{"compound": "Al5FeMn4", "space_group": "P4/mmm", "system": "(101)-oriented surface, d_slab = 11.0 Å", "method": "r2SCAN meta-GGA", "net spin moment [μB per atom]": 1.25}
{"compound": "Mg13Mn", "space_group": "C2/m", "system": "(110)-oriented surface, d_slab = 14.2 Å", "method": "DFT-LDA", "remark": "not the ground state", "net spin moment [μB per atom]": 0.20}